1. Mo4Ag in Fmmm, No. 69, (010) surface plane, 6.6 Å slab: EAM (force field) surface energy 1.82 J/m²
2. willemite-II Si3N4 in I-43d, No. 220, In_Si, 16.7% In-doped: TASK cell spin magnetic moment 1 μ_B, highest spin magnetic moment among all atomic sites 0.079 μ_B
3. Cu3Al in Pmmn, (100) surface, 4.2 Å film: SevenNet-0 (machine-learned potential) surface energy 1.20 J/m²
4. Mg3CdHg2Zn2Te8 in C2, No. 5: GLLB-SC electron band mass 0.12 m_e
5. Ge2BiSbTe5 in Cm, No. 8, neutral V_Te (site 2 of 5), pure-element reservoirs, 36-atom supercell: SevenNet-0 (machine-learned potential) formation energy E_f 0.73 eV
6. GaYO3 in R-3c, No. 167: r2SCAN cell volume per atom 11.0 Å³ per atom
7. LaIrGe3 in I4mm, No. 107, neutral V_La, pure-element reservoirs, 25-atom supercell: PET-MAD-S 1.6 (machine-learned potential) formation energy E_f 4.19 eV
8. Fe2NiGaN in P4/mmm: LDA net magnetic moment μ 0.62 μB per atom
9. TiVCN in P4/mmm, No. 123, neutral v_N, pure-element reservoirs, 32-atom supercell: PET-OMat-S (machine-learned potential) formation energy E_f 2.08 eV
10. Pb2ZnO3 in P4mm, No. 99, In_Pb (site 3 of 4), 25% In-doped: LDA cell spin magnetic moment 0.952 μ_B, highest spin magnetic moment among all atomic sites 0.167 μ_B
11. Sr2PbO4 in Pbam, No. 55, neutral V_Sr, pure-element reservoirs, 28-atom supercell: SevenNet-l3i5 (machine-learned potential) formation energy E_f 7.31 eV
12. AuCuSn2 in Imm2, No. 44: PET-OMat-S (machine-learned potential) wavenumber of the lowest-lying optical phonon at the Brillouin zone centre (negative if imaginary) 39.72 cm-1